Simulation summary

Calculations on ZrGe3Si2N8 (space group Imm2) with GGA-PBE yield a unit-cell edge length a of 5.839 Å, a cell parameter along the b axis of 5.922 Å and a lattice parameter c of 8.327 Å.
With GGA-PBE, we obtain for a substitutional oxygen impurity at the carbon site (OC) (next to 3 Nb and 3 Zr) in Nb2ZrC3 (space group P-3m1) (with 8.33% oxygen) a unit-cell edge length a of 3.229 Å, a lattice parameter c of 7.857 Å, an average bond length at the dopant site (6 nearest neighbors) of 2.377 Å and a relative variation of the volume per atom of 0.038 %.
Calculations on VSnSe4 (space group P2/m) with PBE+D3(BJ) yield a unit-cell edge length a of 5.684 Å, a cell parameter along the b axis of 3.559 Å, a lattice parameter c of 6.646 Å, a calculated density of 5.999 g/cm³, a ⟨d_NN⟩ of 2.539 Å and a β angle of the conventional unit cell of 91.74 °.
Calculations on SnSiC2 (space group P3m1) with GGA-PBE yield a unit-cell edge length a of 3.350 Å and a lattice parameter c of 16.53 Å.